Simulation summary

HSE06+D3 gives a sheet of LaBrI2 in Cmcm (1 layer) a calculated bandgap of 3.58 eV.